Computed values

Crystal & Space group & Case & Theory & Remark & Calculated band gap [eV] & lab value \\
\hline
Cs3TaO8 & I-42m & - & r²SCAN & - & 3.8 & - \\
Cu2CoSnSe4 & I-42m & +1.2% biaxial strain in the (110) plane & r²SCAN & - & 0.0 & - \\
YScGa$_{2}$N$_{4}$ & #8 & - & HSEsol & - & 2.3 & - \\
ordered Hf$_{1.5}$Ti$_{0.5}$NbN$_{3}$ & #12 & uniaxial strain ε = -1.5% along [001] & r²SCAN & - & 0.0 & - \\
ordered Cd$_{0.5}$Zn$_{0.5}$S & #160 & - & PBEsol+D3(BJ) & - & 1.5 & - \\
cubic dicalcium silicide & - & - & GW (G0W0@PBE) & - & 1.1 & Ca2Si (Pnma): band gap 0.9 eV (298 K) \\
CrNiAs & P-62m & +2.25% shear strain between [11-20] and [1-100] & PBEsol & - & 0.0 & - \\
WHfS$_{4}$ & #164 & - & HSE06 & - & 0.0 & - \\
Ga2InP2As & P3m1 & at 6 GPa & PBE0@PBE & - & 2.0 & - \\
PbGeP$_{2}$ & #156 & biaxially strained by -1.2% in the (0001) plane & r²SCAN+D3(BJ) & - & 0.3 & - \\
indium(II) chloride & #52 & - & PBE & - & 2.6 & - \\
Fe$_{5}$Co$_{4}$Pd & #123 & - & PBE & - & 0.0 & - \\
strontium disilicide & #213 & - & HSEsol & doubtful: the step to a band edge, which was taken from another method's bands, may not hold here & 0.0 & band gap 0.04 eV (SrSi2 type, thermal gap from carrier density at 180-300 K, Hall carrier density) \\
MnFeNi$_{6}$ & #123 & (110) biaxial strain, ε$_{∥}$ = -2.25%, ε$_{⊥}$ = 0 & PBEsol & - & 0.0 & - \\
W3MoSe7Te & Cm & +2.25% shear strain between [001] and [010] & rVV10 & doubtful: the k-points may have missed a band edge, or a crossing of bands & 0.8 & - \\
ordered Ba$_{0.5}$Ca$_{0.5}$WO$_{4}$ & #82 & biaxially strained by -1.5% in the (001) plane & PBEsol & - & 4.2 & - \\